DFT results

amorphous In-Ga oxide (In:Ga = 2:1), O atom (bonded to 2 In and 1 Ga; 3.21 Å from the defect) at an O vacancy (charge 0; the missing O was bonded to 4 In; nearest metals In at 1.8 Å, In at 2.1 Å, In at 2.3 Å, In at 2.7 Å and Ga at 3.7 Å) / r2SCAN (remark: such values missed their lab check; a learned potential made the glass) / C_Q (e²qQ/h) of ¹⁷O: 4.94 MHz / EFG tensor asymmetry: 0.70
a-InGaZnO (In:Ga:Zn = 3:2:1), O atom (bonded to 3 In and 1 Zn; 3.25 Å from the defect) at interstitial H (charge +1; as a hydroxyl; nearest metals Ga at 2.4 Å, Zn at 2.7 Å, In at 2.7 Å, Ga at 2.8 Å and In at 3.2 Å) / r2SCAN (remark: such values missed their lab check; a learned potential made the glass; the sign means little, as η is near 1) / C_Q (e²qQ/h) of ¹⁷O: -2.39 MHz / EFG tensor asymmetry: 0.91